Computed values

- Ca2Lu2O5 in P4/mmm: HISS+SOC wavenumber of the lowest-lying optical phonon at the Brillouin zone centre (negative if imaginary) -169.7 1/cm
- Au2 Cs3 I1 in P4/mmm: vdW-DF2 wavenumber of the lowest-lying optical phonon at the Brillouin zone centre (negative if imaginary) 25.82 1/cm